DFT results

1. initially bare Ge(100), with buckled dimers (p(2×2)), then modified (added HCl: 3.1 per nm²), recoil ejection of H from the surface, kick along the outward normal to the H atom, which has 1 H-Ge bond to the surface and lies 0.52 Å below the highest atom, 1.28 nm² cell at 0 K: r²SCAN molecular dynamics (remark: this method missed its lab check on differences between elements' cohesive energies; from the kinematics of one elastic head-on hit from behind, so not a sputtering threshold) minimum He ion energy to give the threshold recoil 5.04 eV, minimum Ne ion energy to give the threshold recoil 17.9 eV, minimum Ar ion energy to give the threshold recoil 33.7 eV, minimum Kr ion energy to give the threshold recoil 68.9 eV, minimum Xe ion energy to give the threshold recoil 107 eV, minimum electron energy to give the threshold recoil 1.49 keV
2. initially clean Al(111) with 3.6 Br atoms added per nm², recoil ejection of Br from the surface, kick along the outward normal to the Br atom, which has 1 Br-Al bond to the surface and is outermost, 0.83 nm² cell at 0 K: r²SCAN molecular dynamics (remark: this method missed its lab check on differences between elements' cohesive energies; from the kinematics of one elastic head-on hit from behind, so not a sputtering threshold) minimum He ion energy to give the threshold recoil 19.1 eV, minimum Ne ion energy to give the threshold recoil 5.40 eV, minimum Ar ion energy to give the threshold recoil 3.91 eV, minimum Kr ion energy to give the threshold recoil 3.48 eV, minimum Xe ion energy to give the threshold recoil 3.70 eV, minimum electron energy to give the threshold recoil 114 keV